Simulation summary

We ran r2SCAN on VPd2 on an AlAs(110) substrate and found that its interface energy is 0.33 J/m².
When orthorhombic BaTiO3(100)/tetragonal Cu2CdGeTe4(001) is calculated with r2SCAN+rVV10, the work of separation (WoS) is 0.61 J/m², the shortest film–substrate distance is 1.93 Å and the interfacial dipole shift is -0.22 eV.
When monolayer MoSeTe stacked on monolayer PtSe2 is calculated with r2SCAN+rVV10 with HSE06 band edges, the barrier height for electrons going from the bottom layer to the top layer is 0.551 eV.
When the orthorhombic K2Se3(110)/rhombohedral RbDyS2(10-14) interface is calculated with r2SCAN+rVV10 with HSE06 band edges (remark: 4f levels left out), the barrier height for holes going from the film to the substrate is 0.44 eV and the barrier height for electrons going from the substrate to the film is -1.22 eV.
We ran r2SCAN+rVV10 on the interface between TiN(001) and ZnAl2O4(001) (remark: this method failed a lab check: a work of adhesion's change between two substrates) and found that its interfacial cleavage energy is 2.37 J/m² and its min(W_sep, 2γ_metal) is 2.37 J/m².
We ran r2SCAN+rVV10 with HSE06 band edges on the rhombohedral GaF3(10-14)/rhombohedral BaSnF6(01-12) interface and found that its barrier height for holes going from the film to the substrate is -0.48 eV and its barrier height for electrons going from the substrate to the film is -0.47 eV.
We ran r2SCAN+rVV10 with dielectric-dependent hybrid r2SCAN band edges on I-42d ZnSnAs2(100) on I-42d CdGeAs2(100), fit 3 (remark: not checked against measurements) and found that its barrier height for holes going from the film to the substrate is 0.06 eV and its barrier height for electrons going from the substrate to the film is 0.23 eV.
We ran r2SCAN+rVV10 on Ir(001) on HfO2(111) (baddeleyite structure) and found that its interfacial distance is 1.77 Å.
When the interface between Co(0001) and Li2O(111) is calculated with r2SCAN+rVV10 with HSE06 band edges, the electron injection barrier is 4.95 eV.
We ran r2SCAN+rVV10 on InSe(0001) [P63/mmc]/tetragonal TaBO4(110) and found that its work of separation (WoS) is 0.21 J/m², its shortest film–substrate distance is 3.21 Å and its interfacial dipole shift is 0.12 eV.
When the orthorhombic SiS2(100)/trigonal Ge2Sb2Te5(0001) interface is calculated with r2SCAN+rVV10 with HSE06 band edges, the barrier height for holes going from the film to the substrate is -2.30 eV and the barrier height for electrons going from the substrate to the film is 1.24 eV.
We ran r2SCAN+rVV10 on cubic ZnSe(100)/orthorhombic AgCuS(010) and found that its work of separation (WoS) is 1.15 J/m², its shortest film–substrate distance is 2.23 Å and its interfacial dipole shift is -0.21 eV.